According to DD-r2SCAN, La on Hf's site next to interstitial H in monoclinic HfO2 (P21/c) (in its lowest form at each charge) (remark: the supercell may bias an open shell's anisotropy; not checked against measurements) has a lowest principal value of the defect elastic dipole, q = +1, Fermi energy at the valence-band maximum (expansion positive) of 10.9 eV, a middle eigenvalue of the elastic dipole tensor, charge state +1, E_F at the valence band maximum (positive for lattice expansion) of 19.5 eV and an elastic dipole tensor, max. principal value (q = +1, E_F at VBM, > 0 for expansion) of 30.2 eV.